DFT results

Calculations on Mo at an interstitial site in 4H-carborundum (4H polytype, charge +1, spin 1/2, about C3v symmetry, nucleus: Si with 4 C at 1.86 to 1.89 Å, 4.91 Å from the atom with the most spin, mean of 3 alike) with PBEsol on HSE06 geometries (remark: the isotropic part lacks core polarization) yield a ²⁹Si Fermi contact term of -7.34 MHz and a silicon-29 dipolar hyperfine coupling constant (A∥ − A$_{iso}$)/2 of -0.43 MHz.